Simulation summary

RuIr2(10-10) surface in P-3m1 (outermost layer Ru, subsurface Ir and, on the other side, outermost layer Ir, subsurface Ir) was studied in r²SCAN, where its mean surface energy equals 3.13 J/m² and its mean tensile surface stress averaged over directions equals 3.2 N/m.
Within r²SCAN, the (001) surface of WAl4 in Cm (ending in Al over W) is found to have a work function of 4.30 eV.
Within r²SCAN, the (10-10) surface of EuCo2Al9 in P6/mmm (ending in 2 Al over Co) is found to have a work function of 4.13 eV.
A native Cd interstitial (Cd_i) in cubic CdSe in F-43m was studied in r2SCAN+rVV10 with HSE06 band edges (remark: further charges may be stable), where its transition level above valence band (+2/+1) equals 1.46 eV, its transition level below conduction band (+2/+1) equals 0.06 eV, its transition level above valence band (+1/0) equals 1.51 eV and its transition level below conduction band (+1/0) equals 0.01 eV.
Within r2SCAN with HSE06 band edges, a Ge-on-Cu antisite defect (Ge_Cu) in wurtzite-stannite Cu2CdGeS4 (remark: further charges may be stable) is found to have a transition level above valence band (+2/+1) of 0.07 eV, a transition level below conduction band (+2/+1) of 1.60 eV, a transition level above valence band (+1/0) of 1.65 eV and a transition level below conduction band (+1/0) of 0.02 eV.
Within r²SCAN, Li5In4(0001) surface in P-3m1 (outermost layer a half-occupied layer of Li, subsurface Li and In) is found to have a work function of 3.05 eV.
Hf5Ge3(10-11) surface in P63/mcm (outermost layer 2 Hf, subsurface Ge) was studied in r²SCAN, where its work function equals 3.52 eV.
A native P interstitial (P_i) in CdSiP2 in I-42d (in the growth that favours it most) was studied in r2SCAN with HSE06 band edges, where its formation energy with Fermi level at valence band top (charge +3) equals 2.04 eV, its formation energy with Fermi level at valence band top (charge +2) equals 1.77 eV, its formation energy with Fermi level at valence band top (charge +1) equals 2.04 eV, its formation energy with Fermi level at valence band top (charge 0) equals 2.89 eV and its formation energy with Fermi level at valence band top (charge -1) equals 4.33 eV.
Within r2SCAN with HSE06 band edges, a Li atom occupying a Mg lattice site (Li_Mg) in MgAl2TiO6 in R3 (remark: further charges may be stable) is found to have a transition level above valence band (0/-1) of 1.25 eV and a transition level below conduction band (0/-1) of 3.99 eV.
Within r²SCAN, La2ZrS5(100) surface in Pnma (outermost layer ZrS, subsurface 2 S, from the bulk band edges) is found to have an ionization potential of 5.55 eV.
Within HSE06, a random alloy of Y0.75Sc0.25VO4 in I41/a is found to have a calculated band gap with spin-orbit coupling of 4.35 eV, a calculated least direct gap of 4.35 eV and a calculated gap bowing of 0.23 eV.
A Zr atom occupying an In lattice site (Zr_In) in bixbyite In2O3 was studied in HSE06, where its net spin moment (charge +1) equals 0 μB.
CsI4(102) surface in P21/c (outermost layer I, subsurface CsI, from the bulk band edges) was studied in r2SCAN+rVV10, where its electron affinity equals 4.01 eV.
A neutral Mn vacancy (V_Mn) in ScMn6Ge6 in P6/mmm (Mn-rich) was studied in r²SCAN, where its unrelaxed formation energy equals 1.69 eV and its change of net moment equals 1 μB.
A Ge atom occupying a P lattice site (Ge_P) in arsenopyrite-type RhP2 (site 4e at 0.34 0.62 0.13) was studied in DD-RSH-CAM, where its transition level above valence band (0/-1) equals 0.00 eV and its transition level below conduction band (0/-1) equals 0.56 eV.
A N atom occupying an O lattice site (N_O) in Ba3(BO3)P in P63/mmc (in the growth that favours it most) was studied in r2SCAN with HSE06 band edges (remark: further charges may be stable), where its formation energy with Fermi level at valence band top (charge 0) equals 1.42 eV and its formation energy with Fermi level at valence band top (charge -1) equals 2.03 eV.
Within r2SCAN with HSE06 band edges, Mg on Na's site in Na2CaZrSi2O7F2 in P21/c (site 4e at 0.11 0.07 0.12) is found to have a unpaired electrons (charge +1) of 0.00 and a unpaired electrons (charge 0) of 1.
Within r²SCAN, the random-alloy phase of YSi0.233Ga0.767 in Cmcm is found to have a mean nearest neighbour distances (Si–Si) of 2.51 Å, a mean nearest neighbour distances (Si–Ga) of 2.54 Å and a mean nearest neighbour distances (Ga–Ga) of 2.58 Å.
O vacancy in MgTa2O6 in P42/mnm (site 8j at 0.3 0.3 0.32) was studied in r2SCAN with HSE06 band edges (remark: further charges may be stable), where its unpaired electrons (charge +2) equals 0.00, its unpaired electrons (charge +1) equals 1 and its unpaired electrons (charge 0) equals 0.00.
half-Heusler DyPtSb(100) surface (outermost layer a half-occupied layer of Pt, subsurface DySb) was studied in r²SCAN, where its surface energy equals 1.22 J/m².
Within HSE06, Ba2GdCl7(010) surface in P21/c (outermost layer Cl, subsurface Ba, from the bulk band edges) is found to have an electron affinity of 1.70 eV.
A self-trapped hole (STH) in (H3O)LiSO4 in Pna21 was studied in r²SCAN, where its trapping energy equals 1.46 eV, its level above valence band equals 3.36 eV and its distortion energy equals 1.90 eV.
A Na–S defect pair (Na_Zn–S_O) in ZnO was studied in r²SCAN (remark: Na_Zn–S_O(+5) can rearrange into a lower defect; the host may rearrange around Na_Zn–S_O(+5); Na_Zn–S_O(+5) may not be converged), where its transition level above valence band (+5/+3) equals -0.37 eV.
Within r2SCAN+rVV10 with HSE06 band edges, Cl on S's site in 2H-SnS2 in P-3m1 (remark: further charges may be stable) is found to have a unpaired electrons (charge +1) of 0.00 and a unpaired electrons (charge 0) of 1.